DFT results

| Formula | Case | Functional | Remark | Defect transition level (0/-1) above EV of In0.5Ga0.5As [eV] |
|---|---|---|---|---|
| As dangling bond (backed by one As, one Ga and one In) with S in place of the As near the interface of Al2O3 on As-terminated In0.5Ga0.5As(001) | 0.9 Å into the In0.5Ga0.5As from its upper (001) interface with Al2O3, arsenic-terminated (interface 1) | HSE06 | one site in one model; one charge is only metastable; this method missed its lab check | 0.78 |